First-principles data

Within LC-ωPBE-D3(BJ)/SMD//B3LYP-D4, Si-C scission of SiF3-CH2Cl by OH⁻ in water, modelling a low-k film before or after plasma exposure (3 further explicit waters, etchant at 1 mol/L, associative path) (remark: this method missed its lab check; no saddle was found, so a constrained structure stands in for it; in ωB97M-V/SMD it lies below a neighboring minimum, so is no barrier from that side) is found to have a Gibbs energy of activation for TS1 measured from the separated reactants (Si-O formation and H transfer, 25 °C) of 33.0 kJ/mol.
Within HSE06, N substituting for O near the a-Al2O3/a-InGaZn4O7 interface (1.0 Å into the amorphous InGaZn4O7 from interface 1, at a site bonded to 1 Al + 2 Ga + 1 Zn) (remark: one site in one model) is found to have a total spin moment in charge state +2 of 1 Bohr magnetons, a nearest-neighbor distance of the N atom, to O, charge state +2 of 1.308 Å, an IAO partial charge on N (charge state +2) of -0.43 e and a max. Hirshfeld spin per atom (N, q = +2) of 0.60 Bohr magnetons.
The removal of one surface atom as GeH4(g) on clean Si0.5Ge0.5(100)-p(2×2) with asymmetric dimers after uptake of 6.5 H/nm² (1.23 nm² cell) was studied in r2SCAN+rVV10 (remark: not checked against measurements; an upper bound; one random arrangement of the alloy), where its minimum removal energy over the sites sampled, any ligands coming from the surface equals 5.36 eV.
Within LAK on r2SCAN geometries, an O atom (neighbours Zn at 2.03 Å (which has 4 O), Zn at 2.08 Å (4 O), In at 2.09 Å (5 O), In at 2.17 Å (5 O); 3.36 Å from the defect) at an O vacancy (charge +2; the missing O was bonded to 3 In; nearest metals In at 2.0 Å, In at 2.3 Å, Zn at 3.3 Å, In at 3.3 Å and In at 3.6 Å) in amorphous In-Zn mixed oxide with a molar In-to-Zn ratio of 2:1 (remark: such values missed their lab check; a learned potential made the glass; the structure isn't a minimum in HSE06; includes a lasting rearrangement of the glass) is found to have a ¹⁷O C_Q of -2.54 MHz and a quadrupolar asymmetry of 0.63.
An Al atom (bonded to 4 O at 1.75 to 1.83 Å; 2.4 Å from the defect's centre; 2.3 Å into the amorphous Al2O3 from the interface) at an O vacancy with added 2 H (charge +2; 0.6 Å into the amorphous Al2O3 from the interface) in a stack of a-Al2O3/β-Ga2O3(-201) was studied in r2SCAN ΔSCF on HSE06 geometries (remark: atoms' shifts narrowly missed their lab check; one small model of the interface; the glass has partly ordered; atoms move off their sites; the frozen core made Al's shifts 12% off in test molecules), where its core-level shift (CLS) of Al 2p from its mean binding energy inside the pristine (defect-free) amorphous Al2O3 equals 1.33 eV.
Within harmonic transition-state theory on r2SCAN+rVV10//rev-vdW-DF2, the reaction NiCp(NO)* → Ni(NO)* + (Cp)* on Ni-terminated δ-Ni2Si(100) (axes b < a < c) precovered with 5.7 CH3 per nm² (1.05 nm² cell) (remark: the same calculation in rev-vdW-DF2 missed its lab check on clean surfaces' barriers; the layer rearranges into a higher form than its reference, and a lower one may exist; may be too fast, as any rise to the separated fragments isn't counted) is found to have a log10 of the rate constant of the forward reaction in s⁻¹ at 200 °C of -3.5, a log10 of the rate constant of the forward reaction in s⁻¹ at 300 °C of -0.5, a log10 of the rate constant of the forward reaction in s⁻¹ at 400 °C of 1.7 and a log₁₀ of the reaction probability per gas-surface collision at 300 °C, without blocking by the layer of -3.2.
the aqueous cleavage of the Al-O bond of Al(OH)2(H2O)-OSi(OH)3 (a cluster model of a silicate of Al) by HF with H3O⁺ (3 further explicit waters, etchant at 1 mol/L, its parts already together, a path on which the metal first binds the new group) was studied in ωB97M-V/C-PCM//B3LYP-D4 (remark: this method missed its lab check; the change with temperature is unreliable; the metal has fewer neighbors than in many solids, so may react far more easily than its film; the metal may hold too few waters; ωB97M-V's barriers on metals are below measured ones; forms with a further bridge, which can be much lower, were left out), where its log10 of the per-bond transition state theory rate in s⁻¹ at 80 °C with 1 M preformed etchant complex equals 0.4.
Within r2SCAN on r2SCAN+rVV10 geometries, a surface C atom (bonded to 3 C, and to B of the adsorbate; 0.1 Å above the adsorbate-free surface's top heavy atom) beside reacted BCl3 (split into BCl2 (on C) and Cl (on C)) on clean diamond(100)-(2×1) surface with symmetric dimers (coverage 0.99 per nm²) (remark: other products may be lower) is found to have a net Bader charge of the carbon atom in the ground state of -0.59 e and a C Bader charge (core-hole state, incl. hole charge) of -1.23 e.